Calculated properties

Ga₂HgSe₂ (R3̄m) | HSE06 + SOC | undoped conductivity over relaxation time (900 K): 0.00026 ×10¹⁸ per Ω m s
RhTeCl (C2/m) | r²SCAN + SOC (remark: The undoped crystal's own electrons and holes change the coefficient by 10 μV/K or more up to 10¹⁸ per cm³ at 600 K and up to 10¹⁹ at 900 K, and the second set's often at heavier doping and lower temperature too. Those values, of which some even have their sign reversed, hang on the gap, and on giving electrons and holes the same relaxation time. r2SCAN usually makes a gap too narrow. HSE06 gives these bands a gap of 1.63 eV) | undoped conductivity over relaxation time (600 K): 0.0029 ×10¹⁸ per Ω m s | undoped conductivity over relaxation time (900 K): 0.094 ×10¹⁸ per Ω m s
HgAgAsS₃ (Cc) | DFT (r2SCAN) (remark: signs depend on the cell's orientation) | piezoelectric strain coefficient (d31): -7.7 pC/N | piezoelectric strain coefficient (d32): 9.6 pC/N | piezoelectric strain coefficient (d33): -3.6 pC/N | piezoelectric strain coefficient (d35): 32.4 pC/N
Rb2S2 (P-62m), electrons | r²SCAN + SOC | Seebeck coefficient at 600 K (doping 1e+18 per cm³): -568 μV/K | Seebeck coefficient at 600 K (doping 1e+19 per cm³): -372 μV/K | Seebeck coefficient at 600 K (doping 1e+20 per cm³): -191 μV/K | Seebeck coefficient at 600 K (doping 1e+21 per cm³): -89 μV/K
glaserite-type Na₃FeP₂O₈ | r²SCAN+U | rms displacement at 298 K (P, a): 0.074 Å | rms displacement at 298 K (P, b): 0.070 Å | rms displacement at 298 K (P, c): 0.078 Å | rms displacement at 298 K (O, a): 0.110 Å | rms displacement at 298 K (O, b): 0.097 Å | rms displacement at 298 K (O, c): 0.104 Å
Sr2Si5N8 (Pmn21) | DFT (r2SCAN) | hole Frohlich coupling: 3.14 | hole polaron binding: 204 meV | hole polaron mass: 3.2 m_e | mean longitudinal polar phonon: 62 meV
ScInP₂O₈ (I4̄m2), at 300 K | DFT (r2SCAN) | cubic forces at classical thermal displacements percent of harmonic: 13 | four phonon percent of heat carrying phonons scattering: 5 | tunnelling percent of conductivity: 4
YbAuSb (P63mc) | r²SCAN + SOC (remark: The undoped crystal's own electrons and holes change the coefficient by 10 μV/K or more up to 10²¹ per cm³ at 300 K, up to 10²¹ at 600 K and up to 10²¹ at 900 K, and the second set's often at heavier doping and lower temperature too. Those values, of which some even have their sign reversed, hang on the overlap, and on giving electrons and holes the same relaxation time. r2SCAN can close a real gap) | undoped Seebeck coefficient (a, 300 K): -67 μV/K | undoped Seebeck coefficient (a, 600 K): -103 μV/K | undoped Seebeck coefficient (a, 900 K): -103 μV/K | undoped Seebeck coefficient (c, 300 K): -35 μV/K | undoped Seebeck coefficient (c, 600 K): -94 μV/K | undoped Seebeck coefficient (c, 900 K): -122 μV/K
HfS₂O₈ (Pnma) | DFT (r2SCAN) | rms displacement along one axis at 0 K (Hf): 0.029 Å | rms displacement along one axis at 0 K (S): 0.038 Å | rms displacement along one axis at 0 K (O): 0.062 Å
AuAlCr4S8 (F-43m) | DFT (r2SCAN) (remark: without LO-TO splitting) | highest zone-center phonon: 410 cm⁻¹
ZnMgTe₂ (P3m1) | r²SCAN and r²SCAN+rVV10 (remark: signs depend on the cell's orientation) | electrons' part of the Pockels coefficient (r33): -2.66 pm/V | electrons' part of the Pockels coefficient (r22): 1.75 pm/V | electrons' part of the Pockels coefficient (r13): 1.19 pm/V | electrons' part of the Pockels coefficient (r51): 1.23 pm/V
TiLuO₃ (Pnma) | r²SCAN+U | rms displacement along one axis at 0 K (Lu): 0.031 Å | rms displacement along one axis at 0 K (Ti): 0.037 Å | rms displacement along one axis at 0 K (O): 0.055 Å